Computed values

Task: estimate the r2SCAN result for LaAu2GaAl4 in P4/nmm.
Answer: ε2 at 0.5 eV excluding the intraband (Drude) term 49, ε2 at 0.75 eV excluding the intraband (Drude) term 43, ε2 at 1 eV excluding the intraband (Drude) term 29, ε2 at 1.25 eV excluding the intraband (Drude) term 20, ε2 at 1.5 eV excluding the intraband (Drude) term 13 and ε2 at 2 eV excluding the intraband (Drude) term 16

Q: What does r2SCAN give for YCu5In7 in Imm2?
A: The ε2 at 3 eV excluding the intraband (Drude) term is 14 and the ε2 at 5 eV excluding the intraband (Drude) term is 5.4.

Task: estimate the r2SCAN result for Sc3RhPd2Ga3 in P-62m.
Answer: ε2 at 0.5 eV excluding the intraband (Drude) term 50, ε2 at 0.75 eV excluding the intraband (Drude) term 42, ε2 at 1 eV excluding the intraband (Drude) term 34, ε2 at 1.25 eV excluding the intraband (Drude) term 28, ε2 at 1.5 eV excluding the intraband (Drude) term 21 and ε2 at 2 eV excluding the intraband (Drude) term 19

Q: What does r2SCAN give for Sr3Ca2Al9 in R-3m?
A: The ε2 at 0.5 eV excluding the intraband (Drude) term is 50, the ε2 at 0.75 eV excluding the intraband (Drude) term is 49, the ε2 at 1 eV excluding the intraband (Drude) term is 41, the ε2 at 1.25 eV excluding the intraband (Drude) term is 28, the ε2 at 1.5 eV excluding the intraband (Drude) term is 23 and the ε2 at 2 eV excluding the intraband (Drude) term is 21.

Task: estimate the r2SCAN result for LaMgAu2Ga in I-4m2.
Answer: ε2 at 0.5 eV excluding the intraband (Drude) term 98, ε2 at 0.75 eV excluding the intraband (Drude) term 46, ε2 at 1 eV excluding the intraband (Drude) term 28, ε2 at 1.25 eV excluding the intraband (Drude) term 19, ε2 at 1.5 eV excluding the intraband (Drude) term 20 and ε2 at 2 eV excluding the intraband (Drude) term 12

Task: estimate the r2SCAN result for NbBe3 in R-3m.
Answer: ε2 at 3 eV excluding the intraband (Drude) term 20 and ε2 at 5 eV excluding the intraband (Drude) term 7.5

Task: estimate the r2SCAN result for Sc6GeP2S3 in C2/m.
Answer: ε2 at 0.5 eV excluding the intraband (Drude) term 5.2, ε2 at 0.75 eV excluding the intraband (Drude) term 3.6, ε2 at 1 eV excluding the intraband (Drude) term 4.3, ε2 at 1.25 eV excluding the intraband (Drude) term 5.6, ε2 at 1.5 eV excluding the intraband (Drude) term 6.6 and ε2 at 2 eV excluding the intraband (Drude) term 9.5

Q: What does r2SCAN give for BaAu11Zn in C2/m?
A: The ε2 at 0.5 eV excluding the intraband (Drude) term is 80, the ε2 at 0.75 eV excluding the intraband (Drude) term is 55, the ε2 at 1 eV excluding the intraband (Drude) term is 43, the ε2 at 1.25 eV excluding the intraband (Drude) term is 36, the ε2 at 1.5 eV excluding the intraband (Drude) term is 23 and the ε2 at 2 eV excluding the intraband (Drude) term is 11.

Task: estimate the r2SCAN result for MnPd4PtP in P4/mmm.
Answer: ε2 at 3 eV excluding the intraband (Drude) term 14 and ε2 at 5 eV excluding the intraband (Drude) term 5.8

Q: What does r2SCAN give for CaZn5Al7 in Imm2?
A: The ε2 at 3 eV excluding the intraband (Drude) term is 11 and the ε2 at 5 eV excluding the intraband (Drude) term is 2.5.

Task: estimate the r2SCAN result for ScZrPd in Cmcm.
Answer: ε2 at 3 eV excluding the intraband (Drude) term 10 and ε2 at 5 eV excluding the intraband (Drude) term 8.9

Q: What does r2SCAN give for Mg4Pd2Zn3 in P-3m1?
A: The ε2 at 0.5 eV excluding the intraband (Drude) term is 80, the ε2 at 0.75 eV excluding the intraband (Drude) term is 31, the ε2 at 1 eV excluding the intraband (Drude) term is 16, the ε2 at 1.25 eV excluding the intraband (Drude) term is 12, the ε2 at 1.5 eV excluding the intraband (Drude) term is 9.1 and the ε2 at 2 eV excluding the intraband (Drude) term is 24.

Task: estimate the r2SCAN result for YNi3Ga2 in P6/mmm.
Answer: ε2 at 3 eV excluding the intraband (Drude) term 10 and ε2 at 5 eV excluding the intraband (Drude) term 7.5

Q: What does r²SCAN+rVV10 give for Ga2CrTe4 in P-3m1?
A: The ε2 at 3 eV excluding the intraband (Drude) term is 10 and the ε2 at 5 eV excluding the intraband (Drude) term is 11.

Q: What does r2SCAN give for Hf4CuGa3 in Pmm2?
A: The ε2 at 3 eV excluding the intraband (Drude) term is 9.2 and the ε2 at 5 eV excluding the intraband (Drude) term is 9.5.

Q: What does r2SCAN give for MgIn2Sn2 in P4/mbm?
A: The ε2 at 3 eV excluding the intraband (Drude) term is 9.9 and the ε2 at 5 eV excluding the intraband (Drude) term is 2.0.

Q: What does r2SCAN give for Sr2Cu4GeSi3 in P-4m2?
A: The ε2 at 3 eV excluding the intraband (Drude) term is 9.5 and the ε2 at 5 eV excluding the intraband (Drude) term is 8.0.

Q: What does r2SCAN give for Sc2Ni3Zn2 in R-3m?
A: The ε2 at 0.5 eV excluding the intraband (Drude) term is 63, the ε2 at 0.75 eV excluding the intraband (Drude) term is 44, the ε2 at 1 eV excluding the intraband (Drude) term is 34, the ε2 at 1.25 eV excluding the intraband (Drude) term is 19, the ε2 at 1.5 eV excluding the intraband (Drude) term is 15 and the ε2 at 2 eV excluding the intraband (Drude) term is 20.

Q: What does r2SCAN give for Pd9InSb2 in P4/mmm?
A: The ε2 at 0.5 eV excluding the intraband (Drude) term is 37, the ε2 at 0.75 eV excluding the intraband (Drude) term is 34, the ε2 at 1 eV excluding the intraband (Drude) term is 47, the ε2 at 1.25 eV excluding the intraband (Drude) term is 50, the ε2 at 1.5 eV excluding the intraband (Drude) term is 45 and the ε2 at 2 eV excluding the intraband (Drude) term is 31.

Task: estimate the r2SCAN result for La2MgPd4As3 in P-4m2.
Answer: ε2 at 3 eV excluding the intraband (Drude) term 12 and ε2 at 5 eV excluding the intraband (Drude) term 7.6

Task: estimate the r2SCAN result for Fe2RuSi in Pmmm.
Answer: ε2 at 3 eV excluding the intraband (Drude) term 17 and ε2 at 5 eV excluding the intraband (Drude) term 7.9

Q: What does r2SCAN give for Ba3Pd2Ag2Zn4 in P-3m1?
A: The ε2 at 3 eV excluding the intraband (Drude) term is 7.8 and the ε2 at 5 eV excluding the intraband (Drude) term is 2.2.

Task: estimate the r2SCAN result for Y3As2Se in P-3m1.
Answer: ε2 at 0.5 eV excluding the intraband (Drude) term 27, ε2 at 0.75 eV excluding the intraband (Drude) term 4.7, ε2 at 1 eV excluding the intraband (Drude) term 1.6, ε2 at 1.25 eV excluding the intraband (Drude) term 0.74, ε2 at 1.5 eV excluding the intraband (Drude) term 0.47 and ε2 at 2 eV excluding the intraband (Drude) term 3.0

Q: What does r2SCAN give for PdAgAl2 in P4/mmm?
A: The ε2 at 0.5 eV excluding the intraband (Drude) term is 22, the ε2 at 0.75 eV excluding the intraband (Drude) term is 10, the ε2 at 1 eV excluding the intraband (Drude) term is 3.0, the ε2 at 1.25 eV excluding the intraband (Drude) term is 2.0, the ε2 at 1.5 eV excluding the intraband (Drude) term is 6.1 and the ε2 at 2 eV excluding the intraband (Drude) term is 19.